Simulation summary

[r2SCAN on r2SCAN+rVV10 geometries] hydroxylated α-Al2O3(0001), with 15.3 bridging OH per nm², C atom (in a molecule with no bond to the surface; bonded to 3 H and Hf) of intact adsorbed Hf(MeCp)2Me(OMe), coverage 0.73 per nm²: ground-state Bader charge of C = -0.42 e, atoms-in-molecules (AIM) charge on C with the core vacancy present and its charge counted = -1.20 e, gain in QTAIM electron population of the adsorbate due to the core hole (exaggerates the charge transfer) = 0.06
[r2SCAN ΔSCF] monoclinic Ga2O3, Al–Ca complex (AlGa–CaGa), charge -1, on the Ga site with 6 O at 1.94 to 2.07 Å, atom: Ca with 6 O at 2.16 to 2.32 Å, part of the defect (remark: such values missed their lab check, which had only other elements): Ca 2p core-level binding energy shift relative to substitutional Ca on the Ga site in charge state -1 = 0.01 eV, initial-state contribution to the Ca 2p core-level shift relative to substitutional Ca on the Ga site in charge state -1 = 0.01 eV, final-state contribution to the Ca 2p core-level shift relative to Ca on the Ga site in charge state -1 = 0.00 eV
[PBEsol on HSE06 geometries] hexagonal GaN, As–Fe complex (AsN–FeGa), charge 0, spin 5/2, about C3v symmetry, nucleus: Ga with 4 N at 1.94 to 1.97 Å, 4.71 Å from the atom with the most spin: ⁶⁹Ga nuclear quadrupole coupling eQV_zz/h = 4.66 MHz, ∫(ρ↑ − ρ↓) dV over the atom's Voronoi cell = 0.007 electrons
[rev-vdW-DF2] pristine Cu(110), ordered monolayer of the phosphonic acid C8H19O3P (R-PO(OH)2 → RPO3H* + ½ H2, R = octyl), grafting density 4.46 molecules/nm², 2 per simulation cell (remark: this kind of calculation missed its lab check; such changes were mostly too negative; a thicker slab binds a little more weakly): work function change upon coating = -0.47 eV
[optB88-vdW//rev-vdW-DF2] adsorbed CH2OH on Mo(110) with preadsorbed (CH3)3CN at 2.9 per nm², slab area 1.75 × 10⁻¹⁴ cm² per cell (remark: the same calculation in rev-vdW-DF2 missed its lab check on clean surfaces; the clean surface's cell may differ in width): adsorption energy relative to that on the clean surface (positive = destabilized) = 0.25 eV
[GGA-PBEsol] amorphous SiO2 with a surface OH density of 4.1 nm⁻², band of the rock of CH3 bonded to O (mixed with the bend of OH bonded to Si; 7 modes per cell) at the reacting site before the step O-H* + O-Hf(OMe)3* → (O)2Hf(OMe)2* + MeOH (earlier: Hf(OMe)4 monomer binds at O-H and loses OMe as MeOH), computational cell 1.5 nm² in area (remark: not checked against measurements; one small patch, and a learned potential made the glass): I_IR per cell (E ⊥ surface) = 210 km/mol
[HSE] Zn on Hf's site near the interface of amorphous HfO2 on amorphous In3GaZn2O8, 2.0 Å into the amorphous HfO2 from interface 1, at a site bonded to 8 O, Fermi level at the VBM of amorphous In3GaZn2O8, against hcp Zn and hcp Hf (remark: one site in one model; not converged with the cell's size; a hybrid's energy for a metal is a doubtful reference; not checked against measurements): defect formation energy in charge state +2 = 6.25 eV
[binary-encounter-Bethe (BEB) theory on G0W0 levels//ωB97X-D3(BJ)] gaseous Al(CF3)Cl, name: chloro(trifluoromethyl)aluminium (remark: not checked against measurements): total electron-impact ionization cross section at 10 eV = 0.0743 Å², total electron-impact ionization cross section at 12 eV = 0.277 Å², total electron-impact ionization cross section at 15 eV = 1.12 Å², total electron-impact ionization cross section at 20 eV = 3.22 Å², total electron-impact ionization cross section at 30 eV = 6.69 Å², total electron-impact ionization cross section at 50 eV = 9.88 Å²
[HSE06 (partly with r2SCAN force constants) + T-matrix] zinc-blende InAs, O on the As site (OAs), charge state +1 (remark: not checked against measurements; the defect's scattering is probably a little low; a charged defect's resonance can depend on the cell's size): lowest resonance frequency in phonon scattering from the phase shifts, including broad resonances = 1.1 THz
[r²SCAN] W(110)/m-HfO2(010)/W(110) stack with 5.6 extra O atoms per nm², W atom (bonded to 1 C at 2.03 Å, 1 O at 2.55 Å and 9 W at 2.65 to 3.19 Å; bonded to the added C; in the electrode's outer plane) at C on O's site (1.5 Å outside the electrode's outer plane) in a stack (remark: one small model of the interface): ground-state Bader charge of W = 0.49 e
[rev-vdW-DF2//r2SCAN+rVV10] NiCl2 surface with (10-14) orientation, reaction Ni(CH3COO)2* → Ni vacancy + Ni(CH3COO)2(g) at a top Ni atom (originally bonded to 5 Cl), periodic surface cell, 1.44 nm² in area (remark: not checked against measurements; a structure isn't fully relaxed; another spin state is close in energy): energy change on desorption of the etch product = 1.96 eV
[harmonic transition-state theory on rev-vdW-DF2] MoO2Cl2* → MoO2Cl* + Cl* on H-precovered, Si-terminated tetragonal MoSi2(112) (7.3 H/nm²), slab area 1.24 × 10⁻¹⁴ cm² per cell (remark: this method missed its lab check on clean surfaces' barriers; the surface itself rearranges; the layer rearranges into a higher form than its reference, and a lower one may exist; may be too fast, as any rise to the separated fragments isn't counted): decadic logarithm of the reactive sticking coefficient at 300 °C in the absence of blocking by the layer = 0.0
[HSE06 on r2SCAN geometries] a-InGaZnO4, O atom (bonded to 1 In, 2 Ga and 1 Zn; 2.65 Å from the defect) at an O vacancy with one H 2.3 Å away (charge -1; as H on metal; the missing O was bonded to 3 In and 1 Ga; the metals nearest to the vacant site are In at 1.9 Å, In at 1.9 Å, Ga at 2.1 Å, In at 2.6 Å and Ga at 3.6 Å) (remark: such values missed their lab check; a learned potential made the glass; it may ionize in a larger cell; metals trap two of the electrons, and in HSE06 such forms are almost never as stable as charge +1): ¹⁷O quadrupolar coupling constant C_Q = 3.62 MHz
[r²SCAN] interface-adjacent O vacancy for o-HfO2(100) on a-Al2O3, 0.1 Å into the orthorhombic HfO2 from interface 2, at a site bonded to 1 Al + 2 Hf, Fermi level at the VBM of orthorhombic HfO2, against O2 molecules (remark: one site in one model; not checked against measurements): defect formation energy in charge state +2 = -0.25 eV, defect formation energy in charge state +1 = 3.53 eV, defect formation energy in charge state 0 = 6.67 eV, defect formation energy in charge state -1 = 11.36 eV
[r2SCAN+rVV10] amorphous Si2N2O with 1.7 NH2, 3.4 OH and 3.4 NH per nm², reaction NH2* + H2S → SH* + NH3 (surface group's replacement), simulation box cross-sectional area: 1.18 nm2 (remark: its edge-sharing tetrahedra may be unusually reactive; one patch of a glass that a learned potential made): newly formed Si–S bond distance in the final state = 2.11 Å
[BEEF-vdW on rescaled rev-vdW-DF2 geometries] single iodine solute atom on a substitutional site 4.4 Å below the (10-11) surface of ruthenium (remark: the same calculation in rev-vdW-DF2 missed its lab check on pure metals): formation energy of substitutional I on the Ru site relative to HI(g) − 1/2 H2(g) and Ru(s) = 3.59 eV